DFT results

With r2SCAN+U, we obtain for MgTi₄O₈ (#1) a volumetric mass density of 3.64 g cm⁻³. With r2SCAN meta-GGA, we obtain for KPb₂P₅O₁₅ (#7) a volumetric mass density of 4.37 g cm⁻³. Calculations on LaAl₁₂O₁₉ (#186) with r2SCAN meta-GGA yield a volumetric mass density of 4.26 g cm⁻³. Calculations on La₂Cu₂O₅ (#46) with r2SCAN meta-GGA yield a volumetric mass density of 6.81 g cm⁻³. Calculations on Sr₂Ca₂MnFe₃O₁₂ (#6) with r2SCAN+U yield a volumetric mass density of 5.05 g cm⁻³. With r2SCAN+U, we obtain for ZnCo₄O₈ (#12) a volumetric mass density of 5.39 g cm⁻³. With r2SCAN+rVV10, we obtain for C14H10Cu2N6O (Pc) a volumetric mass density of 1.77 g cm⁻³. With r2SCAN+rVV10, we obtain for Sr₂Pd₃InSb₄ (#115) a volumetric mass density of 7.49 g cm⁻³. With r2SCAN meta-GGA, we obtain for GdAlO3 (R-3c) a volumetric mass density of 7.49 g cm⁻³. In the lab, GdAlO3 (perovskite, Pnma) shows a density of 7.4 g/cm³ (theoretical full density). Calculations on C₂₀H₃₂O₆ (#5) with r2SCAN+rVV10 yield a volumetric mass density of 1.26 g cm⁻³. Calculations on La₄Ni₃Bi₈ (#115) with r2SCAN+rVV10 yield a volumetric mass density of 9.69 g cm⁻³. Calculations on (NH4)3Al2(PO4)3 (C2/c) with r2SCAN meta-GGA yield a volumetric mass density of 2.33 g cm⁻³. With r2SCAN meta-GGA, we obtain for LaMg₄Zn₂ (#136) (remark: elastically unstable) a volumetric mass density of 3.87 g cm⁻³. Calculations on Ba₂GeTe₂F₂ (#115) with r2SCAN+rVV10 (remark: elastically unstable) yield a volumetric mass density of 5.28 g cm⁻³. With r2SCAN+rVV10, we obtain for gold(III) selenide (#15) (remark: elastically unstable) a volumetric mass density of 8.53 g cm⁻³. Measurements on Au2Se3 (amorphous) find a density of 4.65 g/cm³. Calculations on maxwellite-type NaFe(SO₄)F with r2SCAN+U yield a volumetric mass density of 3.36 g cm⁻³. With r2SCAN+rVV10, we obtain for Cs9InO4 (I4/mcm) a volumetric mass density of 2.91 g cm⁻³. With r2SCAN+rVV10, we obtain for NpOI (P4/nmm) a volumetric mass density of 8.50 g cm⁻³. With r2SCAN meta-GGA, we obtain for Hf₂RhGa₂ (#127) (remark: elastically unstable) a volumetric mass density of 11.6 g cm⁻³. With r2SCAN+U, we obtain for RaSrCo2O6 (Amm2) a volumetric mass density of 6.70 g cm⁻³ and a formation energy E_f calculated with spin–orbit coupling (SOC) of -1.885 eV/atom. Calculations on SrSeF6 (R-3m) with r2SCAN meta-GGA yield a volumetric mass density of 4.32 g cm⁻³. With r2SCAN+rVV10, we obtain for Sr2AgAu3Sb4 (P-4m2) a volumetric mass density of 8.88 g cm⁻³. Calculations on V2FeCoP2 (Pmc21) with r2SCAN meta-GGA yield a volumetric mass density of 6.83 g cm⁻³. With r2SCAN meta-GGA, we obtain for Mo₃Se₃I (#148) a volumetric mass density of 6.63 g cm⁻³.